Calculated properties

Formula, System, Functional, Remark, Result
P-4m2 Si3Ge doped with 1.5×10²¹ cm⁻³ As (12.5% of the Ge sites), "long-range-ordered alloy, regularly spaced neutral dopants, constrained to the pristine r2SCAN cell, no SO coupling", HSE06 on r2SCAN geometries, not checked against measurements, rigid-band EF − E_CBM of the pure host at equal electron concentration 0.540 eV; rigid-band density of states at the Fermi level of the undoped host at the same electron concentration 6.8e+21 per eV per cm³
"ZnO:Nb (P63mc, [Nb] = 1.2×10²¹ cm⁻³, 2.78% of Zn sites)", "periodic array of neutral dopants, at the undoped r2SCAN lattice, site symmetry m, no spin-orbit coupling", LAK on r2SCAN geometries, "not checked against measurements; another form is close in energy, and other methods may prefer it", Fermi energy measured from the bottom of the conduction band in the dopant-free host with as many added electrons and a uniform neutralizing background 1.185 eV